DFT results

Calculations on Hf$_2$TiO$_6$ (hafnium titanium oxide) (P4$_2$/mnm) with r2SCAN yield a r2SCAN-calculated gap in the absence of spin-orbit effects of 3.07 eV.
In experiments on NbCl5 (C2/m), the band gap is 2.7 eV. Calculations on NbCl5 (P21/c) with r2SCAN yield a r2SCAN-calculated gap in the absence of spin-orbit effects of 2.58 eV.
With r2SCAN, we obtain for PbH$_3$SBr$_3$ (Cm) a r2SCAN-calculated gap in the absence of spin-orbit effects of 3.13 eV.
Calculations on Na$_3$InS$_3$ (sodium indium sulfide) (C2/c) with r2SCAN yield a r2SCAN-calculated gap in the absence of spin-orbit effects of 2.86 eV.
Calculations on Ca$_2$Pd(PO$_4$)$_2$ (C2/m) with r2SCAN yield a r2SCAN-calculated gap in the absence of spin-orbit effects of 2.01 eV.
Calculations on La2OS2 (Cmc21) with r2SCAN yield a r2SCAN-calculated gap in the absence of spin-orbit effects of 2.49 eV.
With r2SCAN, we obtain for C2H4Cl2 (Pnma) a r2SCAN-calculated gap in the absence of spin-orbit effects of 5.70 eV.
With r2SCAN, we obtain for Y$_4$Ga$_2$O$_9$ (yttrium gallium oxide) (Pbcn) a r2SCAN-calculated gap in the absence of spin-orbit effects of 4.19 eV.
Calculations on ordered Ba$_{0.75}$Sr$_{0.25}$S (P4/mmm) with r2SCAN yield a r2SCAN-calculated gap in the absence of spin-orbit effects of 2.56 eV.
With r2SCAN, we obtain for SrAg$_2$P$_4$O$_{12}$ (P4/nbm) a r2SCAN-calculated gap in the absence of spin-orbit effects of 3.23 eV.
Calculations on ordered W$_{0.875}$Mo$_{0.125}$Se$_2$ (P$\bar{6}$m2) with r2SCAN yield a r2SCAN-calculated gap in the absence of spin-orbit effects of 1.11 eV.
With r2SCAN, we obtain for PdSe4S2Br2 (P-1) a r2SCAN-calculated gap in the absence of spin-orbit effects of 1.08 eV.
With r2SCAN, we obtain for Fr2CaI2Cl2 (I4/mmm) a r2SCAN-calculated gap in the absence of spin-orbit effects of 4.84 eV.
With r2SCAN, we obtain for C$_{26}$H$_{28}$N$_6$O$_4$S$_2$ (P$\bar{1}$) a r2SCAN-calculated gap in the absence of spin-orbit effects of 2.88 eV.
Calculations on ordered Cd$_{0.5}$Zn$_{0.5}$Te (Cm) with r2SCAN yield a r2SCAN-calculated gap in the absence of spin-orbit effects of 1.44 eV.
With r2SCAN, we obtain for C2H8N10 (P21/c) a r2SCAN-calculated gap in the absence of spin-orbit effects of 4.46 eV.
With r2SCAN, we obtain for Rb$_2$AgAuBr$_6$ (rubidium silver gold bromide) (I4/mmm) a r2SCAN-calculated gap in the absence of spin-orbit effects of 0.30 eV.
With r2SCAN, we obtain for C16H19NO4 (P21) a r2SCAN-calculated gap in the absence of spin-orbit effects of 3.01 eV.
With r2SCAN, we obtain for Ca$_2$In$_2$O$_5$ (calcium indium oxide) (Pnma) a r2SCAN-calculated gap in the absence of spin-orbit effects of 1.84 eV.
With r2SCAN, we obtain for Ba$_9$Ta$_2$(N$_3$)N$_9$ (P$\bar{1}$) a r2SCAN-calculated gap in the absence of spin-orbit effects of 1.53 eV.
Calculations on C$_7$H$_6$Cl$_2$O$_3$S (P$\bar{1}$) with r2SCAN yield a r2SCAN-calculated gap in the absence of spin-orbit effects of 2.54 eV.
Calculations on KTlGeS$_3$ (C2/m) with r2SCAN yield a r2SCAN-calculated gap in the absence of spin-orbit effects of 1.97 eV.
Calculations on čejkaite (Na$_4$UO$_2$(CO$_3$)$_3$) (Cc) with r2SCAN yield a r2SCAN-calculated gap in the absence of spin-orbit effects of 2.58 eV.
With r2SCAN, we obtain for Ca6Si2NF (Fm-3m) a r2SCAN-calculated gap in the absence of spin-orbit effects of 0.39 eV.